Q: What does r2SCAN give for Sr2AlVO6 (Fm-3m)?
A: The V/N is 11 A^3/atom.

Task: estimate the r²SCAN50 result for Pt3Cs2Se4 (Fmmm).
Answer: calculated energy gap 4.7 eV

Task: estimate the MACE-MPA-0+D3(BJ) (machine-learned potential) result for Ga5In3P2As6 (R3m).
Answer: formation enthalpy -0.2 eV atom⁻¹

Q: What does PBEsol give for InAuPd (Imma)?
A: The calculated energy gap is 0.0 eV.